DFT results

Ta diffusion in fcc Ir (bulk) by DFT (PBEsol) (remark: the same calculation in r2SCAN missed its lab check) -> energy of substitutional Ta above the most favourable Ta configuration there 0.00 eV, energy difference between the substitutional Ta–vacancy pair on Ir sites and the most stable state of Ta there 1.79 eV
Ta diffusion along the coincidence interface of Mo(110) with Ti-terminated TiN(111), matched at 14:13 surface cells, rotated by 0.8°, TiN strained by 0.2% and -2.7% by DFT (r2SCAN) (remark: this method missed its lab check; an idealized interface) -> energy of substitutional Ta above the most favourable Ta configuration there 0.00 eV, energy difference between the substitutional Ta–vacancy pair on Mo sites and the most stable state of Ta there 2.86 eV